Simulation summary

* Ge hopping along O-Si⁴⁺-O at a Si(001)/SiO2 interface, model A (around 18: Si-O-Si 144° and 154°) at +0.7% strain: HSE06 (VASP, on relaxed structures, cutoff ev: 600, fock grid: Normal, mesh: 3, spin orbit: False) formation energy relative to the atom in crystalline Si 2.83 eV, migration barrier 1.53 eV